Calculated properties

CuZn2InSe4 (I-42m) by r2SCAN => r2SCAN high-frequency relative permittivity 8.04
PaTaO5 (C2/c) by r2SCAN => r2SCAN high-frequency relative permittivity 4.97
Na4O5W (P-1) by r2SCAN => r2SCAN high-frequency relative permittivity 3.21
BaCaMgP2 (Cmc21) by r2SCAN => r2SCAN high-frequency relative permittivity 7.49
Al4O7Pb (Pmn21) by r2SCAN => r2SCAN high-frequency relative permittivity 3.06
Ag3AsSe4 (Pmn21) by r2SCAN => r2SCAN high-frequency relative permittivity 10.36
CaHg2Se2S (Cmc21) by r2SCAN => r2SCAN high-frequency relative permittivity 6.75
zircon-type LuO4V (I41/amd) by r2SCAN => r2SCAN high-frequency relative permittivity 4.15
C4CuK3N4 (R3c) by r2SCAN => r2SCAN high-frequency relative permittivity 2.55
ordered Cd0.5Zn0.5Te (I-42d) by r2SCAN => r2SCAN high-frequency relative permittivity 7.71
2H-YCuO2 (P63/mmc) by r2SCAN => r2SCAN high-frequency relative permittivity 4.64
AgIn5Se8 (P-42m) by r2SCAN => r2SCAN high-frequency relative permittivity 7.11
Ga4Sb2SeSn (I-4) by r2SCAN => r2SCAN high-frequency relative permittivity 16.47
PdSSe (P212121) by r2SCAN => r2SCAN high-frequency relative permittivity 13.23
Ca3In2O6 (Pmc21) by r2SCAN => r2SCAN high-frequency relative permittivity 3.90
Li2O5Si2 (Ccc2) by r2SCAN => r2SCAN high-frequency relative permittivity 2.41
CaO6PtTe (P312) by r2SCAN => r2SCAN high-frequency relative permittivity 4.25
Mg2S3Zn (Cc) by r2SCAN => r2SCAN high-frequency relative permittivity 4.24
Rb2Zn2O3 (P21/c) by r2SCAN => r2SCAN high-frequency relative permittivity 3.76
CdCu2Se2SiTe2 (Fmm2) by r2SCAN => r2SCAN high-frequency relative permittivity 9.74
AsGePZn (I212121) by r2SCAN => r2SCAN high-frequency relative permittivity 11.80
Na6O6Te (R-3) by r2SCAN => r2SCAN high-frequency relative permittivity 2.77
AlCdSbTe (Pmn21) by r2SCAN => r2SCAN high-frequency relative permittivity 8.89
BeTe4Zn3 (I-42m) by r2SCAN => r2SCAN high-frequency relative permittivity 7.60